Simulation summary

Calculations on ScTaPb4 [F222] with PET-OMAD-S (machine-learned potential) yield a highest zone-centre vibration of the computed cell of 216.7 cm⁻¹.
Calculations on Ge7Si [P-43m] with DFT (PBEsol) (remark: doubtful: the k-mesh, or the interpolation on it, may be too coarse) yield a highest zone-centre vibration of the computed cell of 381.2 cm⁻¹.